Calculated properties

## Ca1 N1 Rh1 (P42/mmc)
DFT-PBEsol results
average DOS within approximately ±0.4 eV of the Fermi level: 0.448 states/eV per atom